compound; space group; case; functional; remark; result; experiment
γ-MoC; -; substitutional iron impurity at the molybdenum site (Fe_Mo), 25% Fe doping; SCAN; -; density of states N(E) averaged over approximately EF ± 0.4 eV 0.270 states/eV per atom; -
LiMgN; Pnma; neutral lithium antisite on the magnesium site (Li_Mg), 24-atom simulation cell, with respect to the elemental phases; DFT-LDA; doubtful: it includes the strain energy of another functional's geometry; defect formation enthalpy ΔHf 1.96 eV; -
(11-20) CdI2-type RhTe2 surface; -; 9.8 Å thick layer; DFT (r2SCAN); -; density of states N(E) averaged over approximately EF ± 0.2 eV 0.605 states/eV per atom; -
NbSi3C4; P3m1; neutral lithium in an interstitial position (Li_i), 32-site supercell; optB88-vdW; -; density of states N(E) averaged over approximately EF ± 0.4 eV 0.317 states/eV per atom; -
c-BP; -; -; hybrid DFT (HSE06); -; calculated band-gap energy 2.13 eV; band gap = 2.0 eV (adamantine, 300 K)
TiGeSi; C2/c; -; DFT (PBEsol); -; formation energy -0.57 eV atom⁻¹; -
PtSSe; P21/m; atomically thin sheet, 3L; PBE+rVV10L; -; conduction band minimum below the vacuum level 4.80 eV; -
Ni2Cu2AlIn3; I4mm; -; DFT (PBE); -; "density of states N(E) averaged over approximately EF ± 0.4 eV 0.276 states/eV per atom; mixing energy relative to NiCuAl2 and NiCuIn2 in the P4/mmm structure 30.46 meV per atom"; -